| formula | symmetry | system | theory | mean atomic volume [Å^3/atom] |
|---|---|---|---|---|
| LuSc3N4 | #187 | - | MS-B86bl | 14.3 |
| NaGaIn2Cl6 | #148 | - | LDA | 23.6 |
| ordered Ba0.5Sr0.5Te | #166 | uniaxial [11-20] strain of +1.5% | MACE-MPA-0 (machine-learned potential) | 41.3 |
| In4P2AsSb | #156 | under 1 GPa | CHGNet 0.3.0 (machine-learned potential) | 28.5 |